First-principles data

Gd2LuScO6 [P21/c]
functional: HSE06
remark: doubtful: it includes the strain energy of another functional's geometry
mixing enthalpy with respect to Pnma GdScO3 and Pnma GdLuO3: 6.260 meV per atom